Calculated properties

Q: What does r2SCAN give for a W-for-Mg substitution (W(Mg)) in MgZnO2 (Pmc2_1, no. 26) (an ordered alloy)?
A: The W–O nearest-neighbour bond length for charge +3 is 1.86 Å, the magnitude of the W displacement from its lattice site for defect charge +3 is 0.16 Å, the W–O nearest-neighbour bond length for charge +2 is 1.94 Å, the magnitude of the W displacement from its lattice site for defect charge +2 is 0.33 Å, the W–O nearest-neighbour bond length for charge +1 is 1.94 Å and the magnitude of the W displacement from its lattice site for defect charge +1 is 0.34 Å.

Q: What does DD-RSH-CAM give for a W-for-La substitution (W(La)) in bixbyite La2O3 (on the 24d site with 6 O neighbours at a mean 2.45 Å)?
A: The W–O nearest-neighbour bond length for charge +3 is 1.87 Å, the magnitude of the W displacement from its lattice site for defect charge +3 is 0.06 Å, the W–O nearest-neighbour bond length for charge +2 is 1.88 Å, the magnitude of the W displacement from its lattice site for defect charge +2 is 0.01 Å, the W–O nearest-neighbour bond length for charge +1 is 1.82 Å and the magnitude of the W displacement from its lattice site for defect charge +1 is 0.83 Å.